1. amorphous InGaZnO₄, O atom (bonded to 3 In and 1 Ga; 2.56 Å from the defect) at interstitial H (charge -1; as H on metal; nearest metals In at 1.8 Å, In at 1.8 Å, Ga at 2.7 Å, Ga at 3.1 Å and In at 3.2 Å): DFT-r2SCAN (remark: such values missed their lab check; a learned potential made the glass; usually not the lowest form at this charge; the sign means little, as η is near 1) quadrupole coupling C_Q of ¹⁷O -2.67 MHz, field-gradient asymmetry η 0.93